Computed values

1. CsGeBiBr6 [P312], Te(Br) defect, 1 of 18 replaced: EV93 total magnetization of the cell 0.999 μ_B, highest spin moment of any atom 0.413 μ_B
2. SnPtS3Te [P3m1]: mBEEF (remark: doubtful) DOS within ~0.4 eV of EF 0.241 states/eV per atom
3. In3GaP2Sb2 [P1], Si(Ga) defect, 1 of 4 replaced: r²SCAN computed E_LUMO − E_HOMO 0.000 eV
4. In3Al2P5 [C2/m], Zn substituting for Al, 1 in 6: HSE06 DOS within ~0.4 eV of EF 0.373 states/eV per atom
5. alpha-SnO [P4/nmm], Si(Sn) defect, 1 of 16 replaced: PET-OMAD-S (machine-learned potential) (remark: doubtful: it includes the strain energy of another functional's geometry) substitution energy E_sub 0.0 eV
6. Rb5CoTeO2 [P4/mmm]: DSH (remark: doubtful) computed largest spacing between adjacent energy levels near the Fermi level 1.568 eV
7. Mo2Ni(101) slab [I4/mcm], 5.5 Å thick film: r²SCAN mean nearest-neighbor separation 2.430 Å, z_max − z_min of the slab's atomic positions 3.953 Å, minimum nearest-neighbour distance 2.407 Å
8. K3BAs2 [C2/c], S substituting for As, 1 in 8: HSE06 substitution energy E_sub -0.3 eV
9. TiTa2VSi8 [C2], v(Ta)⁰ defect, cell size N_atoms = 36: r²SCAN average outward displacement of the defect's nearest neighbors -0.120 Å, maximum change in position of a host atom 0.236 Å
10. Ti8In2C3N3 [P-3m1]: PBEsol DOS within ~0.4 eV of EF 0.339 states/eV per atom, Hill-averaged shear modulus GH 137.3 GPa, Hill-averaged Young's modulus 332.1 GPa, C11 397.2 GPa, C12 98.04 GPa, C13 98.38 GPa
11. RuCo4Ni(010) slab [Amm2], 7.5 Å thick film: PBEsol surface formation energy 3.0 J/m^2
12. Rb2LiLuCl6 [Fm-3m]: HSE06 computed largest spacing between adjacent energy levels near the Fermi level 6.763 eV, computed E_LUMO − E_HOMO 6.763 eV
13. TiRhP [P-62m]: PBEsol incompressibility 225 GPa
14. Ga5AlN2As4 [Cm]: r²SCAN unit-cell parameter a 15.97 Å, unit-cell parameter b 3.743 Å, lattice constant c 7.573 Å
15. MgCd6Se3Te4 [R3m], Bi substituting for Cd (site 5 of 6), 1 in 18: BEEF-vdW (remark: doubtful: it includes the strain energy of another functional's geometry) substitution energy E_sub 1.6 eV
16. NiAuSn6(11-20) slab [R-3], 12.7 Å thick film: HSE06 DOS within ~0.2 eV of EF 0.375 states/eV per atom